First-principles data

Ga–O bond cleavage in the Ga silicate cluster model [Ga(OH)3-OSi(OH)3]⁻ by HF2⁻ in aqueous solution, explicit solvation by 3 further H2O, 1 mol dm⁻³ etchant, mechanism in which the metal first coordinates the new ligand by ωB97M-V/SMD//B3LYP-D4 (remark: this method missed its lab check; the change with temperature is unreliable; continuum solvation is poor at so high a charge; the metal has fewer neighbors than in many solids, so may react far more easily than its film; the metal may hold too few waters; ωB97M-V's barriers on metals are below measured ones; forms with a further bridge, which can be much lower, were left out) → Gibbs energy barrier at 80 °C (largest rise from the reactants or any minimum reached first) 45.7 kJ/mol, log10 of the Eyring rate per bond in s⁻¹ (80 °C, 1 mol/L of etchant) 6.1
SiO2 on the polar faces of 4H-SiC (model 3), C atom (bonded to 4 Si at 1.80 to 1.88 Å; 2.6 Å from the defect's centre; 1.5 Å into the 4H-SiC from the interface at the Si face (0001) of 4H-SiC) at a C dangling bond (backed by three Si, a C adatom on the hollow site) (charge -1; 0.4 Å into the amorphous SiO2 from the interface at the Si face (0001) of 4H-SiC) in a stack by HSE06 ΔSCF (remark: atoms' shifts narrowly missed their lab check; one small model of the interface) → core-level C 1s binding-energy shift (relative to the same atom without the defect) -0.74 eV
a free-standing (011) film of 3 cation layers cut from antipolar orthorhombic (Pbca) ZrO2, indexed on a 10.1 × 5.3 × 5.1 Å cell, bare by r2SCAN+rVV10 (remark: not checked against measurements; the film left that phase as it relaxed, and what it became depends on the search) → excess stress per face along the cell's 7.32 Å edge (positive if tensile) 2.97 N/m, excess stress per face perpendicular to the cell's 7.32 Å edge (positive if tensile) 1.66 N/m, magnitude of the shear excess stress per face along the cell's 7.32 Å edge 0.02 N/m
body-centered cubic potassium metal, crystal structure from r2SCAN by r2SCAN + Boltzmann transport with a constant mean free path (remark: this method missed its lab check) → ordinary weak-field Hall coefficient at 295 K (negative if electron-like) -4.78 ×10⁻¹⁰ m³/C
AlN(10-10), with one NH2 on each top Al and one H on each top N, band of the rock of NH2 bonded to Al (mixed with the Al-N stretch of NH2 bonded to Al; 4 modes per cell) at the reacting site before the step N-H* + Hf(NMe2)4 → N-Hf(NMe2)3* + HNMe2, 0.9 nm² cell by r2SCAN+rVV10 (remark: less sure, as it couples to atoms that were held) → harmonic wavenumber (intensity-weighted mean) 726 cm-1, harmonic wavenumber with D in place of H 552 cm-1
Ta(CH3O)3N(a) → Ta(CH3O)3(a) + N(a) step on an ε-TaN(10-11) slab terminated by N by RPBE//rev-vdW-DF2 (remark: the saddle is mainly another motion than the bond's breaking) → activation barrier from the adsorbed reactant 1.90 eV
bond scission of adsorbed CHCHCHO that gives CHCHCO* and H* on copper (111) by RPBE//rev-vdW-DF2 (remark: not checked against measurements) → reaction energy (each species adsorbed separately) 0.53 eV
amorphous InGaZnO4 with a low mass density of 5.24 g cm⁻³, H atom (of a hydroxyl; nearest O at 0.975 and 2.36 Å; its O has Zn at 2.20 Å (which has 4 O), In at 2.21 Å (5 O), In at 2.26 Å (5 O)) at interstitial H (charge +1; as a hydroxyl; nearest metals Zn at 2.6 Å, In at 2.6 Å, In at 2.7 Å, Zn at 2.9 Å and Zn at 3.1 Å) by HSE06 on r2SCAN geometries (remark: such values missed their lab check, which had only other elements; a learned potential made the glass) → quadrupole coupling C_Q of ²H 0.275 MHz, field-gradient asymmetry η 0.04
m-hafnium dioxide, Mo in an interstitial position (Mo_{i}), charge +2, spin 1, about Ci symmetry, nucleus: Hf with 7 O at 2.03 to 2.25 Å, 3.3 Å from the atom with the most spin, mean of 2 alike by DFT-HSE06 (remark: hardly checked against measurements for such a metal; the ground state is unsure; the isotropic part lacks core polarization) → principal ¹⁷⁷Hf hyperfine value (smallest in size) 1.98 MHz, principal ¹⁷⁷Hf hyperfine value (middle in size) 2.01 MHz, principal ¹⁷⁷Hf hyperfine value (largest in size) 2.34 MHz
indium gallium oxide (amorphous, 1 In per 1 Ga), In atom (bonded to 5 O at 2.07 to 2.31 Å), pristine, quenched model 3 by LAK on r2SCAN geometries (remark: such values missed their lab check, which had only other elements; a learned potential made the glass; the sign means little, as η is near 1) → quadrupole coupling C_Q of ¹¹⁵In 313 MHz
non-crystalline Al2O3 with 7.2 surface OH groups per square nanometer, reaction iPrOH → OiPr* + H* (by O-H scission; iPrOH = isopropanol), surface cell area 1.11 nm² by r2SCAN+rVV10 (remark: not checked against measurements; one patch of a glass that a learned potential made; the product is barely a minimum; the slab has a lower form) → reaction energy (from the separated reactants to the adsorbed products) -0.66 eV
Pt_6/CH3–Si(111) (one CH3 on each top-layer Si atom), non-reacted adsorption configuration by HSE06+D3(BJ)//r2SCAN+rVV10 (remark: the same calculation in r2SCAN+rVV10 missed its lab check; may include a change of the surface itself; a larger cell may hold a lower, longer shape; rests on an intact structure that is metastable against reacting with the surface; the program warned about an electronic state) → energy of the heaped or upright form less the flat-lying form -1.16 eV